DFT results

| Formula | Space group | Theory | Volume per atom [Å³/atom] |
|---|---|---|---|
| CoRuSb4 | P2/m | DFT-r2SCAN | 20.8 |
| Zr5Ni | Cm | DFT-r2SCAN | 21.1 |
| Rh5Ga4Al | P4/mmm | DFT-r2SCAN | 13.5 |
| Y3Ru2Al9 | Immm | DFT-r2SCAN | 18.2 |
| RbNa2Te4 | C2/c | r²SCAN+rVV10 | 33.9 |
| Mn6CoRh | P4/mmm | DFT-r2SCAN | 13.4 |
| CaPt2Al4 | Pnma | DFT-r2SCAN | 17.5 |
| ScGaMoO6 | P42nm | DFT-r2SCAN | 11.0 |